Task: estimate the r²SCAN+rVV10 result for the etch step (*Si)Si(OH)3 + HF(g) → *SiH + SiF(OH)3(g) (HF breaking the last Si-Si back bond; once the site has reacted with 2 H2O) on Si(111) whose top-layer Si atoms each carry one H (1.15 nm² surface cell) (remark: not checked against measurements).
Answer: pre-reaction adsorption energy, negative for a bound state -0.55 eV, energy of reaction between the separated reactants and the separated products -1.84 eV, reaction energy before product desorption, relative to the separated reactants -2.25 eV and ΔE_des of the gaseous product 0.40 eV

Q: What does HSE06-D3(BJ)//r²SCAN+rVV10 with a ωB97M-V cluster correction give for the etch step (*O)2SiF2 + FNO(g) → (*O)SiF3 + *ONO (FNO breaking the Si-O back bond; once the site has reacted with 1 HF) on α-cristobalite SiO2(101) surface with a coverage of 4.9 F/nm² (1.63 nm² surface cell) (remark: not checked against measurements)?
A: The pre-reaction adsorption energy (negative = favorable) is -0.15 eV and the product energy minus the sum of the isolated reactant energies is -0.04 eV.